Computed values

dissociation of adsorbed AlF$_2$ into AlF* and F* on Al-terminated Ni$_2$Al$_3$(10-11) / rev-vdW-DF2 / transition-state Al–F bond length for the bond being broken: 3.16 angstrom / imaginary frequency of the transition state (magnitude, rigid slab): 64 cm⁻¹ / ZPE correction to E$_a$,fwd: -0.01 eV